DFT results

Q: What does the study of doping limits (r2SCAN, against HSE06's band edges) give for CaV2O6 in C2/m?
A: The p-type Fermi level limit above Ev is 1.95 eV and the upper limit of the Fermi level under n-type doping, measured down from the CBM is 0.71 eV.

Q: What does HSE06+D3 give for zinc-blende aluminium antimonide?
A: The magnetic moment per atom is 0.00 Bohr magnetons per atom.

Q: What does hybrid DFT (HSE06) give for CaAl₂O₄ (calcium monoaluminate) in #11?
A: The calculated smallest direct band-gap energy Eg,dir is 6.91 eV.

Q: What does hybrid DFT (HSE06) give for pyrochlore praseodymium stannate (remark: 4f levels left out)?
A: The calculated smallest direct band-gap energy Eg,dir is 4.39 eV and the bandgap calculated with spin–orbit coupling (SOC) is 4.38 eV.

Q: What does r2SCAN+U give for a (110) slab of La₃VO₆ in #36?
A: The valence band maximum below the vacuum level is 2.35 eV.

Task: estimate the hybrid DFT (HSE06) result for PdGe₂ in #58.
Answer: calculated electronic band gap 0.00 eV

Task: estimate the DFT (r2SCAN) result for Pa₃Al in #139.
Answer: E_surf for the lowest-energy termination of the most easily formed face 1.52 J/m2 and work function of the most stable termination of the lowest-energy surface 3.57 eV

Task: estimate the DFT (r2SCAN) result for Fe2TaGa in Fm-3m.
Answer: formation energy per atom -0.15 eV atom⁻¹

Task: estimate the DFT (r2SCAN) result for Sr₂CaP₂ in #36.
Answer: energy cost of the most favourable interchange of two atoms of different species 0.64 eV

Q: What does DFT (PBEsol) give for Sm₈RhPd₇Sb₁₆ in #119?
A: The ρ is 8.95 g/cc, the formation energy with respect to competing phases is 24 meV/atom and the total DOS at the Fermi energy is 0.65 per eV per atom.

Task: estimate the DFT (r2SCAN) result for LaGdO2 in R-3m.
Answer: maximum local moment m_max 6.86 Bohr magnetons, saturation magnetic polarisation Js 0.00 T, magnitude of the spin polarisation P at the Fermi energy 0.00 % and E(lowest non-FM order) − E(FM) -9 meV per magnetic atom

Task: estimate the r2SCAN+U result for Ca₄MnO₅ in #12.
Answer: bulk modulus K 123 GPa

Q: What does DFT (r2SCAN) give for Zr₂O in #60?
A: The bulk modulus K is 170 GPa.

Task: estimate the DFT (r2SCAN) result for Mg₅Te₃Se₂ in #119.
Answer: formation energy per atom -1.21 eV atom⁻¹

Task: estimate the hybrid DFT (HSE06) result for SrHf(BO₃)₂ in #148.
Answer: magnetic moment per atom 0.00 Bohr magnetons per atom

Q: What does r2SCAN+rVV10 give for a (110) slab of In₃AlAs₄ in #215?
A: The electron affinity Eea calculated with a semilocal XC functional is 4.34 eV and the ionisation potential from a semi-local functional is 5.26 eV.

Q: What does DFT (r2SCAN) give for InGaTe₂ in #186?
A: The calculated smallest direct band-gap energy Eg,dir is 0.78 eV.

Task: estimate the DFT (r2SCAN) result for B2 HfPd.
Answer: bulk modulus K 163 GPa

Task: estimate the DFT (r2SCAN) result for the (123) surface of La3Pd2Cu9 in Immm (remark: on (123), S next to La, H to Pd).
Answer: kinetic barrier to dissociation of surface-bound H₂S with the r2SCAN meta-GGA 0.07 eV and ETS(H₂S dissociation, r²SCAN) -0.572 eV

Q: What does the study of doping limits (r2SCAN, against HSE06's band edges) give for Ca2Ti3O8 in C2/m?
A: The upper limit of the Fermi level under n-type doping, measured down from the CBM is -0.32 eV, the p-type Fermi level limit above Ev is 1.75 eV and the lower of the n-type and p-type doping limits is -0.32 eV.

Task: estimate the DFT (r2SCAN) result for Hf₆IrN₄ in #63.
Answer: ρ 14.51 g/cc, formation energy with respect to competing phases 33 meV/atom, crystal binding energy relative to isolated atoms 7.53 eV atom⁻¹ and total DOS at the Fermi energy 0.33 per eV per atom

Q: What does hybrid DFT (HSE06) give for Ca₂Mg(PO₄)₂ in #14?
A: The calculated electronic band gap is 7.16 eV.

Q: What does DFT (r2SCAN) give for a (011) slab of NaNdFeWO₆ in #4 (remark: perhaps lowered by a distortion)?
A: The surface energy is 1.04 J/m2.

Q: What does r2SCAN+rVV10 give for a (114) slab of In₅Bi₃ in #140?
A: The surface energy is 0.50 J/m2.